Calculated properties

Crystal, System, Functional, Remark, Activation barrier (from the adsorbed state) [eV], Transition-state energy (relative to the separated reactants) [eV], Reverse barrier (from the adsorbed products) [eV], "Overall barrier (largest rise from any state to a later one, desorption included) [eV]"
α-cristobalite SiO2(101) terminated by 4.9 non-geminal single silanol groups per nm², "reaction O-Ta(NMe2)4* + H → O-Ta(NMe2)3(NMeCH2)* + H2 (hydrogen abstraction by a radical; following O-H* + Ta(NMe2)5 → O-Ta(NMe2)4* + HNMe2; the grafted Ta is bonded to one O of the surface), 1.63 nm² supercell", RPBE//r²SCAN+rVV10, not checked against measurements, -0.03, 0.02, 0.95, 0.05